formula; symmetry; case; method; change in volume [%]
Pd₉AgBi₂ intermetallic; No. 123; pressure: 8 GPa; DFT (r2SCAN); -4.657